formula & symmetry & case & functional & result \\
\hline
GdAuTe$_{2}$ & #156 & - & r²SCAN & B$_{0}$ 56 GPa \\
manganese metatitanate-II & - & - & r2SCAN+U & magnetic moment 0.00 μ_B/atom \\
Ta$_{5}$B$_{6}$ & #65 & (111) facet & r²SCAN & surface energy 3.04 J/m² \\
VFeCo$_{4}$Ga$_{2}$ & #123 & - & r²SCAN & magnetic moment 0.00 μ_B/atom \\